crystal & case & functional & remark & result \\
\hline
Ge-doped cubic BN (F-43m) with 1.56% of the B sites substituted (1.3×10²¹ cm⁻³) & regularly spaced neutral dopants, constrained to the pristine r2SCAN cell, no SO coupling & DFT (r2SCAN) & not checked against measurements & number of free electrons per dopant 1 \\
H_O-doped MgZnO$_{2}$ (Pmc21) at 3.12% site fraction, 1.3×10²¹ H/cm³ & ordered alloy, periodic array of neutral dopants, site beside 2 Mg and 2 Zn, at the undoped r2SCAN lattice, site symmetry m, no spin-orbit coupling & DFT (r2SCAN) & not checked against measurements; another form is close in energy, and other methods may prefer it & number of free electrons per dopant 1 \\
Al_Cd-doped wurtzite CdSe (P63mc, 6.25% of Cd sites, 1.1×10²¹ cm⁻³) & periodic doping, neutral charge state, lattice vectors held at pristine r2SCAN+rVV10 values, SOC off & TASK on r2SCAN geometries & not checked against measurements & number of free electrons per dopant 1 \\
ZnO (P63mc) with H on 1.39% of the O sites (5.9×10²⁰ cm⁻³) & periodic array of neutral dopants, at the undoped r2SCAN lattice, no spin-orbit coupling & DFT (r2SCAN) & not checked against measurements & number of free electrons per dopant 1 \\
bulk InSb (F-43m) in which 3.12% of the indium sites are occupied by tin (impurity density 4.5×10²⁰ cm⁻³) & periodic doping, neutral charge state, lattice vectors held at pristine r2SCAN+rVV10 values, SOC off & DFT (r2SCAN) & not checked against measurements & number of free electrons per dopant 1 \\
MgZnO2 (Pmc21) with Zr on 6.25% of the Mg sites (1.3×10²¹ cm⁻³) & ordered alloy, periodic array of neutral dopants, at the undoped r2SCAN lattice, no spin-orbit coupling & LAK on r2SCAN geometries & not checked against measurements & number of free electrons per dopant 2 \\
InGaZnO4 (R3m) with I on 1.56% of the O sites (7.7×10²⁰ cm⁻³) & crystal with Ga and Zn in separate layers, periodic array of neutral dopants, site beside 1 Ga and 3 Zn, at the undoped r2SCAN lattice, no spin-orbit coupling & DFT (r2SCAN) & not checked against measurements & number of free electrons per dopant 1 \\
ZnO (P63mc) with Bi on 2.78% of the Zn sites (1.2×10²¹ cm⁻³) & periodic array of neutral dopants, at the undoped r2SCAN lattice, no spin-orbit coupling & HSE06 on r2SCAN geometries & not checked against measurements; one dopant per cell can't show mixed charge states & number of free electrons per dopant 1 \\
bulk GaP (F-43m) in which 3.12% of the phosphorus sites are occupied by sulfur (impurity density 7.7×10²⁰ cm⁻³) & regularly spaced neutral dopants, constrained to the pristine r2SCAN cell, no SO coupling & LAK on r2SCAN geometries & not checked against measurements & number of free electrons per dopant 1 \\
Al_Zn-doped MgZnO$_{2}$ (Pmc21) at 12.5% site fraction, 2.6×10²¹ Al/cm³ & ordered alloy, neutral dopants in a periodic supercell, undoped r2SCAN lattice parameters, without SOC & DFT (r2SCAN) & not checked against measurements & number of free electrons per dopant 1 \\
AlSb (F-43m) with 6.25% of the Sb atoms replaced by Te (1.1×10²¹ cm⁻³) & periodic doping, neutral charge state, lattice vectors held at pristine r2SCAN+rVV10 values, SOC off & DFT (r2SCAN) & not checked against measurements & number of free electrons per dopant 1 \\
bulk GaAs (F-43m) in which 1.56% of the gallium sites are occupied by zirconium (impurity density 3.4×10²⁰ cm⁻³) & regularly spaced neutral dopants, constrained to the pristine r2SCAN cell, no SO coupling & DFT (r2SCAN) & not checked against measurements; one dopant per cell can't show mixed charge states; dopant states pin the Fermi level, so the carrier count is an estimate & number of free electrons per dopant 0.02 \\
α-Ga$_{2}$O$_{3}$ (R-3c) with H at 2.08% of the O positions and a dopant density of 1.3 × 10²¹ /cm³ & regularly spaced neutral dopants, constrained to the pristine r2SCAN cell, no SO coupling & HSE06 on r2SCAN geometries & not checked against measurements & number of free electrons per dopant 1; computed band gap of the undoped host 4.616 eV \\
BAs (F-43m) with 3.12% of the B atoms replaced by Ge (1.1×10²¹ cm⁻³) & regularly spaced neutral dopants, constrained to the pristine r2SCAN cell, no SO coupling & DFT (r2SCAN) & not checked against measurements & number of free electrons per dopant 1 \\
Si-doped GaAlAs$_{2}$ (P-4m2, 1.4×10²¹ cm⁻³, 12.5% of Ga sites substituted) & ordered alloy, neutral dopants in a periodic supercell, undoped r2SCAN lattice parameters, without SOC & LAK on r2SCAN geometries & not checked against measurements & number of free electrons per dopant 1 \\